HSE12s predicts that monoclinic W2MoCa4SeO16 [P2, monoclinic] (remark: doubtful: it includes the strain energy of another functional's geometry) has an energy of mixing from Ca2MoWO8 and Ca2WSeO8 in the P2/c structure of 0.051 meV/atom.